Simulation summary

compound & functional & remark & result \\
\hline
Ti₂CCl₂–monolayer WS₂ interface & r2SCAN+rVV10 with HSE06 band edges & this method failed a lab check: a barrier's change between two contacts, against spectra & electron injection barrier 0.926 eV; hole injection barrier 1.141 eV \\
Ir (110) on a trigonal Si₃N₄ (10-10) substrate & r2SCAN+rVV10 & - & shortest distance across the interface 2.06 Å; interface dipole Δ -1.16 eV \\
Na₂S (110) on a ScPdSb (110) substrate & r2SCAN+rVV10 & - & separation work 1.37 J m⁻²; shortest distance across the interface 2.51 Å; interface dipole Δ -1.34 eV \\
a-ZrO₂ with a La₃V metal gate & r2SCAN with HSE06 band edges & a learned potential made the glass; doubtful & hole injection barrier 4.264 eV \\
Zr₂Cu/β-Ga₂O₃ (001) & r²SCAN & - & specific interface energy γi -4.04 J m⁻² \\
LaAl0.75Sc0.25O3/YInO3 on SrTiO3(001) & a dielectric-dependent hybrid with spin–orbit coupling & this method failed a lab check: barrier for electrons & band offset CBM(YInO₃) − CBM(LaAl₀.₇₅Sc₀.₂₅O₃) -1.038 eV \\
Bi₂GeO₅ (100) on a Cu₂CdSnS₄ (001) substrate & r2SCAN+rVV10 & - & separation work 0.55 J m⁻²; shortest distance across the interface 2.15 Å; interface dipole Δ -0.17 eV \\
CdF₂ (111) on a Cs₂TeBr₆ (111) substrate & r2SCAN+rVV10 & - & separation work 0.41 J m⁻²; shortest distance across the interface 3.05 Å; interface dipole Δ 1.01 eV \\
F-43m SiGe(110) on R-3m KPrTe2(10-14) & r2SCAN+rVV10 with HSE06 band edges & 4f levels left out & band offset VBM(SiGe) − VBM(KPrTe₂) 0.41 eV; band offset CBM(SiGe) − CBM(KPrTe₂) -0.18 eV \\
cubic SrZrO₃ (100) on an Ag₂SiS₃ (001) substrate & r2SCAN+rVV10 & - & separation work 0.67 J m⁻²; shortest distance across the interface 2.17 Å; interface dipole Δ -1.53 eV \\
In (101) on ruthenium diboride-type RuB₂ (210) & r2SCAN+rVV10 & - & ideal work of separation (W_sep) 1.88 J m⁻²; adhesion work (no more than twice the surface energy of the metal) 1.03 J m⁻²; Young–Dupré contact angle 0 deg; interfacial spacing d 1.43 Å \\
WSi₂ (110) contact to MgTe (10-10) & r2SCAN+rVV10 with HSE06 band edges & this method failed a lab check: a barrier's change between two metals on one substrate & electron injection barrier 1.40 eV; hole injection barrier 1.72 eV \\
Pnnm NiSb2(101) on Fm-3m RbF(100) & r2SCAN+rVV10 & - & shortest distance across the interface 3.69 Å; interface dipole Δ 0.42 eV \\
junction between K₀.₅Ag₀.₅Ta₀.₇₅Sb₀.₂₅O₃ and La₀.₅Bi₀.₅Ga₀.₇₅Sc₀.₂₅O₃ on a (001) SrTiO₃ substrate & a dielectric-dependent hybrid with spin–orbit coupling & this method failed a lab check: barrier for electrons & band offset CBM(La₀.₅Bi₀.₅Ga₀.₇₅Sc₀.₂₅O₃) − CBM(K₀.₅Ag₀.₅Ta₀.₇₅Sb₀.₂₅O₃) 0.797 eV \\
AlInAs₂ (001) [zincblende (100)] covered by MgGeAs₂ (001) & HSE06 & not checked against measurements & band offset VBM(MgGeAs₂) − VBM(AlInAs₂) 0.04 eV; band offset CBM(MgGeAs₂) − CBM(AlInAs₂) 0.16 eV \\
junction between In₀.₄₃₇₅Al₀.₀₆₂₅Ga₀.₅P and Ge on a (110) Ge substrate & HSE06 with spin–orbit coupling & this method failed a lab check: barrier for electrons & band offset CBM(Ge) − CBM(In₀.₄₃₇₅Al₀.₀₆₂₅Ga₀.₅P) -0.307 eV \\